Computed values

crystal; symmetry; system; theory; remark; result
InHf2ZrN2; P63/mmc; -; r2SCAN; -; energy of formation -1.39 eV per atom
Mg7Au2Sn; I4/mmm; -; r2SCAN; -; "shear modulus 29 GPa; Young's modulus 74 GPa"
MnRhSi; Pnma, No. 62; -; r2SCAN; -; "largest atomic moment 3.76 μB; magnetisation 1.07 T; size of the spin polarisation at Fermi level 7 %; lead of parallel spins over the best other order 4 meV per magnetic atom"
Cu3TaTe2Se2; Cmm2, No. 35; -; HSE06; -; calculated band gap 1.88 eV
YMn2Pd9; P4/mmm, No. 123; -; Meep, on r2SCAN; -; "wire-grid extinction ratio at 365 nm 27.5 dB; wire-grid transmittance at 365 nm 67 %"
Sc3Te4; R3m, No. 160; -; r2SCAN, for the best-conducting or the mean polarisation; -; photon energy at which transitions between bands give an ε2 of 1 for the best-conducting or the mean polarisation 0.44 eV
La2MnTiO6(111) slab; P21/c, No. 14; -; r2SCAN; -; surface energy 1.07 J/m²
Sc3Sn7; Cmmm, No. 65; -; r2SCAN; -; redness a* less yellowness b* -1.0
CaGeO3 perovskite; Pnma, No. 62; -; HSE06; -; calculated least direct gap 3.96 eV
TiTa6Mo5(001) slab; P4/mmm, No. 123; -; r2SCAN+rVV10; -; surface energy 2.96 J/m²
Lu6Mn23(311) slab; Fm-3m, No. 225; -; r2SCAN; -; surface energy 1.82 J/m²
Ba4Ta2O9; P63/m; wavelength: 589; HSE06 with independent particles, at long wavelengths; -; "long-wave refractive index by independent particles on HSE06's bands 1.87; long-wave birefringence by independent particles on HSE06's bands 0.061"
Tb2SeS2; Pnma, No. 62; -; r2SCAN; 4f levels left out; calculated band gap 0.81 eV
SnVO4; I41md, No. 109; -; r2SCAN; -; "largest atomic moment 0.82 μB; magnetisation 0.00 T; lead of parallel spins over the best other order -2 meV per magnetic atom"
CaLaFeMoO6; P21; -; r2SCAN+U; -; volume 12.2 Å³ per atom
Ti2In2N; R-3m; -; r2SCAN; -; bulk modulus 113 GPa
CaRh3Ge7; R-3c, No. 167; -; r2SCAN+rVV10; -; volume 16.7 Å³ per atom
Co2ZrAl; Fm-3m, No. 225; -; r2SCAN, for the best-conducting or the mean polarisation; above a zero of ε1 at 1.07 eV that is too damped to count; energy of the lowest plasmon for the best-conducting or the mean polarisation 16.03 eV
Sr2CuGaO3S; P4/nmm, No. 129; -; r2SCAN; -; volume 14.7 Å³ per atom
Ba2MnO3(100) slab; C2/c, No. 15; -; r2SCAN+U; -; surface energy 0.74 J/m²
LiSr2Ge; R3m, No. 160; -; rev-vdW-DF2; -; volume 34.5 Å³ per atom
CaSc2Te4; P2/m; -; r2SCAN's bands fitted to HSE06's (with spin-orbit coupling); -; band gap of the bands used, in HSE06 with spin-orbit coupling 0.54 eV
Ti3GaO; Cmcm, No. 63; -; r2SCAN+rVV10; -; energy of formation -1.50 eV per atom
double perovskite NiMnSc2O6; -; -; derived from displacements and Berry phases for the dielectric response (r2SCAN); -; lowest polar vibration 151 cm⁻¹